Simulation summary

| compound | symmetry | theory | net magnetic moment μ [μ_B/atom] |
|---|---|---|---|
| Cs<sub>3</sub>TlNi<sub>2</sub>Te<sub>4</sub> | Cmcm | DFT (r2SCAN) | 0.0 |